At the PBEsol level, thortveitite-type indium disilicate (-2.4% uniaxial strain parallel to [100]) shows a strain energy per atom of 4.264 meV per atom and an applied uniaxial stress (σ > 0 for tension) of -4.493 GPa.
At the PBE level, wurtzite GaN (space group P63mc) (+2.4% uniaxial strain along [1-100]) shows a strain energy per atom of 5.614 meV per atom and an applied uniaxial stress (σ > 0 for tension) of 6.417 GPa.